DFT results

| formula | system | theory | remark | minimum energy thermochemically required for the reaction at 0 K [eV] |
|---|---|---|---|---|
| the gas-phase ion-pair formation e⁻ + InMe2(OMe) → InMe2⁺ + OCH3⁻ + e⁻ | - | ωB97M-V//ωB97X-D3(BJ) | not checked against measurements | 7.70 |
| gas-phase ion-pair formation e⁻ + SiI(OMe)2 → Si(OMe)2⁺ + I⁻ + e⁻ | - | CCSD(T)//ωB97X-D3(BJ) | not checked against measurements | 6.87 |
| the gas-phase dissociative ionization e⁻ + Hmmp → mmp⁺ (rearranged) + H + 2 e⁻ | parent molecule: 1-methoxy-2-methyl-2-propanol, mmp: 1-methoxy-2-methyl-2-propoxyl radical | r²SCAN-D4//ωB97X-D3(BJ) | - | 9.82 |
| Cl⁻ production by DEA to gas-phase LaHCl₂ with LaHCl as the neutral fragment | - | CCSD(T)//ωB97X-D3(BJ) | not checked against measurements | 1.77 |
| dissociative electron capture by gaseous TiCl₃(OAc) to give TiCl₂(OAc)⁻ and atomic chlorine | - | B2GP-PLYP-D3(BJ)//ωB97X-D3(BJ) | not checked against measurements | 2.05 |
| gas-phase EI fragmentation pathway Co(SiCl₃)(CO)₄ + e⁻ → [Co(SiCl₃)(CO)₃]⁺ + CO + 2e⁻ | - | PBE0-D3(BJ)//ωB97X-D3(BJ) | not checked against measurements; the double hybrid and the other functionals disagree | 9.09 |
| gas-phase ion-pair formation e⁻ + ZnCl(OMe) → ZnCl⁻ + OCH3⁺ (rearranged) + e⁻ | - | ωB97M-V//ωB97X-D3(BJ) | not checked against measurements | 8.44 |
| Ru⁺ + H + 2e⁻ channel of gas-phase RuH electron ionization | - | ωB97M-V//ωB97X-D3(BJ) | not checked against measurements; includes a large, rough spin-orbit shift; an atom's spin-orbit lowering may be too small | 9.62 |
| gas-phase ion-pair formation e⁻ + OtBu → tBu⁺ + O⁻ + e⁻ | parent molecule: tert-butoxyl radical | PBE0-D3(BJ)//ωB97X-D3(BJ) | not checked against measurements | 9.23 |
| gas-phase dissociative ionization e⁻ + Hf(EtCp)(NMe2) → Hf(EtCp)⁺ + NMe2 + 2 e⁻ | - | B2GP-PLYP-D3(BJ)//ωB97X-D3(BJ) | not checked against measurements; a ground state's spin is unsure | 9.77 |
| dissociative electron capture by gaseous TiCl₂(NH₃) to give TiCl(NH₃)⁻ and atomic chlorine | - | B2GP-PLYP-D3(BJ)//ωB97X-D3(BJ) | not checked against measurements | 4.57 |
| gas-phase dissociative ionization e⁻ + SnCl4(NHMe2) → SnCl4⁺ + HNMe2 + 2 e⁻ | - | PBE0-D3(BJ)//ωB97X-D3(BJ) | not checked against measurements | 11.90 |
| the gas-phase ion-pair formation e⁻ + ScCl2(OiPr) → ScCl2⁻ + OiPr⁺ (rearranged) + e⁻ | - | PBE0-D3(BJ)//ωB97X-D3(BJ) | not checked against measurements | 9.23 |
| gas-phase dissociative ionization e⁻ + Mo(NtBu)2Me2 → Mo(NtBu)2Me⁺ + CH3 + 2 e⁻ | - | r²SCAN-D4//ωB97X-D3(BJ) | not checked against measurements | 9.22 |
| gas-phase EI fragmentation pathway SnCl₂(CO) + e⁻ → [SnCl₂]⁺ + CO + 2e⁻ | - | ωB97M-V//ωB97X-D3(BJ) | not checked against measurements | 10.11 |
| the gas-phase dissociative electron attachment e⁻ + HfCp2Cl → HfCp2 + Cl⁻ | - | ωB97M-V//ωB97X-D3(BJ) | not checked against measurements; a ground state's spin is unsure | 1.93 |
| Cl⁻ production by DEA to gas-phase LaCl₂I with LaClI as the neutral fragment | - | ωB97M-V//ωB97X-D3(BJ) | not checked against measurements | 1.80 |
| the gas-phase dissociative electron attachment e⁻ + CoHF2 → CoHF + F⁻ | - | r²SCAN-D4//ωB97X-D3(BJ) | not checked against measurements | 0.92 |
| gas-phase dissociative ionization e⁻ + IrCp(thf) → IrCp + THF⁺ + 2 e⁻ | thf: tetrahydrofuran | r²SCAN-D4//ωB97X-D3(BJ) | not checked against measurements; a ground state's spin is unsure | 10.15 |
| gas-phase dissociative ionization e⁻ + NiCp → Ni⁺ + Cp + 2 e⁻ | - | PBE0-D3(BJ)//ωB97X-D3(BJ) | not checked against measurements | 10.52 |
| gas-phase ion-pair formation e⁻ + RuCpH(CO)2 → RuCp(CO)2⁺ + H⁻ + e⁻ | - | B2GP-PLYP-D3(BJ)//ωB97X-D3(BJ) | not checked against measurements | 9.57 |
| Br⁻ production by DEA to gas-phase YOBr with YO as the neutral fragment | - | ωB97M-V//ωB97X-D3(BJ) | not checked against measurements | 0.89 |
| the gas-phase dissociative electron attachment e⁻ + TeOF2 → TeOF + F⁻ | - | PBE0-D3(BJ)//ωB97X-D3(BJ) | not checked against measurements | 0.74 |
| formation of the Al(PH₃)⁺/Cl⁻ ion pair in electron collisions with free AlCl(PH₃) molecules | - | CCSD(T)//ωB97X-D3(BJ) | not checked against measurements | 6.86 |
| gas-phase dissociative ionization e⁻ + PHEt → PH⁺ + C2H5 + 2 e⁻ | - | CCSD(T)//ωB97X-D3(BJ) | not checked against measurements | 12.84 |
| the gas-phase dissociative ionization e⁻ + Si(iBu)Cl2 → SiCl2 + iBu⁺ (rearranged) + 2 e⁻ | - | B2GP-PLYP-D3(BJ)//ωB97X-D3(BJ) | not checked against measurements | 8.44 |
| gas-phase dissociative ionization e⁻ + SiMe2Br2 → SiMe2Br + Br⁺ + 2 e⁻ | - | PBE0-D3(BJ)//ωB97X-D3(BJ) | not checked against measurements | 15.82 |
| appearance of Br⁺ from gaseous CoBr(CO) under electron impact (co-products: Co(CO) + 2 e⁻) | - | r²SCAN-D4//ωB97X-D3(BJ) | not checked against measurements | 15.95 |
| gas-phase EI fragmentation pathway GaH₂(NH₃) + e⁻ → [GaH₂]⁺ + NH₃ + 2e⁻ | - | r²SCAN-D4//ωB97X-D3(BJ) | not checked against measurements | 7.92 |
| gas-phase ion-pair formation e⁻ + InH(OtBu) → In(OtBu)⁺ + H⁻ + e⁻ | - | ωB97M-V//ωB97X-D3(BJ) | not checked against measurements | 8.30 |
| gas-phase dissociative ionization e⁻ + AlMe3(NCMe) → AlMe2(NCMe) + CH3⁺ + 2 e⁻ | NCMe: acetonitrile | PBE0-D3(BJ)//ωB97X-D3(BJ) | not checked against measurements | 12.96 |
| the gas-phase dissociative electron attachment e⁻ + SiF4(PMe3) → SiF3(PMe3) + F⁻ | - | B2GP-PLYP-D3(BJ)//ωB97X-D3(BJ) | not checked against measurements | 3.17 |